Computed values

With DFT-r2SCAN, we obtain for a neutral gold vacancy in Y2AuZn in No. 123 (32-atom cell, from the pure elements) a formation enthalpy of 2.27 eV.